First-principles data

Formula & Symmetry & System & Method & IP [eV] \\
\hline
(11$\bar{2}$0) Sn$_{3}$Ge$_{2}$Si surface & P3m1 & H-terminated 4.3 Å slab & DFT-PBE & 5.09 \\